Computed values

Compound & Symmetry & Theory & Largest site-resolved magnetic moment [μ_B] & net magnetization [T] & Lowest energy among non-FM spin configurations, referenced to FM [meV per magnetic atom] \\
\hline
BaTcO3 & Pm-3m & PBEsol & 1.11 & 0.00 & -138 \\
AgRuO$_{3}$ & R-3 & r2SCAN & 1.34 & 0.00 & -132.4 \\